Ni$_{7}$Ge$_{4}$ (space group P$\bar{6}$m2)
functional: DFT (PBEsol)
electronic DOS in a window of about ±0.4 eV centered on the Fermi energy: 0.542 states/eV per atom

W$_{2}$Nb$_{3}$Ta$_{3}$C$_{4}$ (space group P3m1), zirconium on the tantalum site (site 2 of 3), 1 in every 12 substituted
functional: HISS
electronic DOS in a window of about ±0.4 eV centered on the Fermi energy: 0.263 states/eV per atom

CuMoTiZr (space group F$\bar{4}$3m), neutral copper antisite on the zirconium site, 32-site supercell
functional: r²SCAN+rVV10
electronic DOS in a window of about ±0.4 eV centered on the Fermi energy: 0.738 states/eV per atom

In$_{3}$Ni$_{3}$Mg$_{2}$ (space group P6$_{3}$/mcm), germanium on the indium site, 1 in every 12 substituted
functional: HSE06 hybrid DFT
electronic DOS in a window of about ±0.4 eV centered on the Fermi energy: 0.261 states/eV per atom

Ni$_{2}$YCaAs$_{2}$ (space group P$\bar{3}$m1), antimony on the arsenic site, 12.5% Sb doping
functional: HSE06 hybrid DFT
electronic DOS in a window of about ±0.4 eV centered on the Fermi energy: 0.268 states/eV per atom

AgIrSc$_{2}$ (space group Fm$\bar{3}$m), neutral silver antisite on the scandium site, 32-site supercell
functional: HISS
electronic DOS in a window of about ±0.4 eV centered on the Fermi energy: 0.430 states/eV per atom

ZnPdLaGe$_{2}$ (space group I$\bar{4}$m2), indium on the zinc site, 1 in every 5 substituted
functional: optPBE-vdW
electronic DOS in a window of about ±0.4 eV centered on the Fermi energy: 0.285 states/eV per atom

CuAg$_{2}$ (space group P$\bar{3}$m1), neutral vacant copper site (12-fold site), 36-site supercell
functional: HSE12s
electronic DOS in a window of about ±0.4 eV centered on the Fermi energy: 0.230 states/eV per atom

Ir$_{2}$Ru$_{3}$Cu$_{3}$ (space group P$\bar{3}$m1)
functional: LDA (VWN)
electronic DOS in a window of about ±0.4 eV centered on the Fermi energy: 0.841 states/eV per atom

Mo$_{2}$CrCN$_{2}$ (space group P$\bar{6}$m2)
functional: optB88-vdW
electronic DOS in a window of about ±0.4 eV centered on the Fermi energy: 0.606 states/eV per atom

In$_{2}$Zr$_{9}$Sc (space group P4/mmm), cadmium on the indium site, 1 in every 8 substituted
functional: HSEsol
electronic DOS in a window of about ±0.4 eV centered on the Fermi energy: 0.837 states/eV per atom

HgZn$_{2}$Co$_{3}$Zr$_{3}$ (space group Amm2)
functional: DFT (PBEsol)
electronic DOS in a window of about ±0.4 eV centered on the Fermi energy: 0.820 states/eV per atom
DOS spin polarization near E$_{F}$: -2.00 %
G$_{VRH}$: 46.86 GPa
E$_{VRH}$: 127.2 GPa
frequency of the highest optical mode at Γ in the computed cell: 244.7 cm^-1
highest spin magnetic moment among all atomic sites: 0.327 μ_B

Si7C4Ge3 (space group P1)
functional: DFT-LDA
electronic DOS in a window of about ±0.4 eV centered on the Fermi energy: 0.106 states/eV per atom

SnAuAg$_{4}$ (space group C2/m)
functional: r2SCAN meta-GGA
electronic DOS in a window of about ±0.4 eV centered on the Fermi energy: 0.269 states/eV per atom
enthalpy of mixing ΔH$_{mix}$ from the C2/m end members Ag$_{5}$Sn and Au$_{5}$Sn: -29.13 meV per atom

RhZrHf$_{4}$ (space group P4/mmm), yttrium on the hafnium site (12-fold site), 6.25% Y doping
functional: r2SCAN meta-GGA
electronic DOS in a window of about ±0.4 eV centered on the Fermi energy: 1.014 states/eV per atom

CoFe$_{2}$ (space group P$\bar{6}$m2), copper on the cobalt site, 1 in every 18 substituted
functional: DFT (PBEsol)
remark: doubtful: it relaxed to a cell whose proportions differ from the given one's by over 8%
electronic DOS in a window of about ±0.4 eV centered on the Fermi energy: 1.422 states/eV per atom
DOS spin polarization near E$_{F}$: 6.62 %
net spin magnetization integrated over the cell: 13.48 μ_B
highest spin magnetic moment among all atomic sites: 1.581 μ_B

AlTi$_{3}$C$_{2}$ (space group P6$_{3}$/mmc), antimony on the aluminum site, 1 in every 8 substituted
functional: HSE12
electronic DOS in a window of about ±0.4 eV centered on the Fermi energy: 0.212 states/eV per atom

Nb3Mo9Al4 (space group P-4m2)
functional: LAK
electronic DOS in a window of about ±0.4 eV centered on the Fermi energy: 0.472 states/eV per atom

RhCoNi4Al6 (space group Pmm2), neutral Co-on-Al antisite (next to 6 Al, 2 Co, 4 Ni and 2 Rh), 24-atom cell
functional: DFT (PBEsol)
electronic DOS in a window of about ±0.4 eV centered on the Fermi energy: 0.613 states/eV per atom
DOS spin polarization near E$_{F}$: -19.51 %
highest spin magnetic moment among all atomic sites: 1.514 μ_B

NiTi$_{3}$ (space group Imm2), aluminum on the nickel site, 11.1% Al doping
functional: BEEF-vdW
electronic DOS in a window of about ±0.4 eV centered on the Fermi energy: 1.220 states/eV per atom

Heusler AlCo$_{2}$Nb (space group Fm$\bar{3}$m), mercury on the aluminum site, 1 in every 8 substituted
functional: DFT (PBEsol)
electronic DOS in a window of about ±0.4 eV centered on the Fermi energy: 0.530 states/eV per atom
DOS spin polarization near E$_{F}$: 25.11 %
net spin magnetization integrated over the cell: 14.97 μ_B
highest spin magnetic moment among all atomic sites: 0.981 μ_B

Ru$_{4}$Zr$_{5}$Hf (space group P4/mmm)
functional: LDA (VWN)
electronic DOS in a window of about ±0.4 eV centered on the Fermi energy: 0.633 states/eV per atom

CuZnRhO4 (space group Imma), Cd substituting for Zn, 1 in 4
functional: optPBE-vdW
electronic DOS in a window of about ±0.4 eV centered on the Fermi energy: 0.650 states/eV per atom

La2RhPt3Si4 (space group P-4m2)
functional: HSE06 hybrid DFT
remark: doubtful: the average over energy may be far from the value at the Fermi level itself, and can even change the other way
electronic DOS in a window of about ±0.4 eV centered on the Fermi energy: 0.382 states/eV per atom